Computed values

PW91 gives the (100) face of ferroelectric orthorhombic HfO2 (5.3 Å slab) (remark: doubtful: the cells may differ in a second way, such as a distortion that only some of them made, so their differences needn't come from the stated change) a γ_surf of 1.24 J m-2.